Simulation summary

We ran r2SCAN-L on MgZnO2 (I-42d) (+0.75% biaxial strain in the (001) plane) and found that its hole mass (harmonic mean over directions) is 1.056 m_e.